* Cs5TaS4Br2 in No. 38: r2SCAN+rVV10 energy above hull 76 meV/atom, cohesive energy 3.94 eV/atom, density 3.81 g/cm³, formation energy with spin-orbit coupling -1.642 eV/atom